DFT results

crystal, space group, theory, result, experiment
orthorhombic ZrReP, "Pnma, orthorhombic", DFT-PBE, theoretical E_gap 0.00 eV, -
tetragonal Mn2RhAu, "I4/mmm, tetragonal", DFT (r2SCAN), mass density 11.45 g/cm³; formation energy with respect to competing phases -55 meV/atom; E_coh 4.27 eV/atom; D(E_F) 0.10 per eV per atom, -
rhombohedral TlTiSe2, "R3m, rhombohedral", r2SCAN+rVV10, mass density 7.28 g/cm³; E_coh 4.20 eV/atom; D(E_F) 0.731 per eV per atom, -
inverse perovskite barium lithium hydride, -, DFT-PBE, volume per atom 12.8 Å³ per atom, -
monoclinic lithium beryllium silicate, "Pc, monoclinic", DFT (r2SCAN), mass density 2.72 g/cm³; formation energy with respect to competing phases -36 meV/atom; E_coh 5.70 eV/atom, density = 2.688 g/cm³ (liberite)
rhombohedral SrLa2O4, "R-3m, rhombohedral", DFT (r2SCAN), net magnetization 0.00 μ_B/atom, -
monoclinic OsO2F, "C2, monoclinic", r2SCAN+rVV10, mass density 8.57 g/cm³; formation energy with respect to competing phases 12 meV/atom; E_coh 5.18 eV/atom, -
Mn2Fe6O11, P1, r2SCAN+rVV10, "E(lowest collinear) − E(noncollinear) 0.0 meV per magnetic atom; energy lowering due to spin noncollinearity with the structure frozen 0.0 meV per magnetic atom; energy gain of noncoplanar order over the lowest coplanar or collinear state 0.0 meV per magnetic atom; stabilization energy of the most stable spin configuration found, collinear or not, relative to the trial's own configuration 0.0 meV per magnetic atom; net moment per magnetic atom from an unconstrained noncollinear calculation 0.00 μB; magnetisation with non-collinear order allowed 0.00 T", -
orthorhombic CuIrO4, "Cmmm, orthorhombic", DFT (r2SCAN), formation enthalpy -0.74 eV/atom, -
rhombohedral KAgPdCl6, "R3, rhombohedral", r2SCAN+rVV10, formation enthalpy -1.01 eV/atom, -
LuBiO2I2, P4mm, DFT (r2SCAN), high-frequency dielectric constant ε_∞ (r2SCAN) 5.75, -
orthorhombic BaCu4S3, "Cmcm, orthorhombic", DFT (r2SCAN), mass density 5.64 g/cm³; formation energy with respect to competing phases 9 meV/atom; E_coh 4.10 eV/atom, -